Simulation summary

Crystal & Space group & Theory & Remark & ΔH$_f$ [eV atom⁻¹] \\
\hline
Zn$_2$BeHg$_2$MgS$_6$ & Cm, No. 8 & DFT (PBEsol) & - & -0.7 \\
InTi$_4$GeN$_2$ & P$\bar{6}$m2, No. 187 & AM05 & doubtful: it includes the strain energy of another functional's geometry & -1.3 \\